First-principles data

Q: What does HSE06 + spin-orbit coupling give for the junction between Si<sub>1−x</sub>Ge<sub>x</sub> (x = 0.3125) and Si<sub>1−x</sub>Ge<sub>x</sub> (x = 0.75) (substrate: Si<sub>0.8125</sub>Ge<sub>0.1875</sub>(001))?
A: The conduction band offset ΔE<sub>c</sub> (positive if lower in the first layer) is 0.169 eV, the valence band offset ΔE<sub>v</sub> (positive if lower in the second layer) is -0.458 eV, the calculated band gap E<sub>g</sub> of the first layer is 0.987 eV and the calculated band gap E<sub>g</sub> of the second layer is 0.699 eV.

Q: What does HSE06 + spin-orbit coupling give for In0.125Al0.8125Ga0.0625Sb/Al0.75Ga0.25Sb on GaSb(110)?
A: The conduction band offset ΔE<sub>c</sub> (positive if lower in the first layer) is 0.077 eV, the valence band offset ΔE<sub>v</sub> (positive if lower in the second layer) is 0.031 eV, the calculated band gap E<sub>g</sub> of the first layer is 1.232 eV and the calculated band gap E<sub>g</sub> of the second layer is 1.339 eV.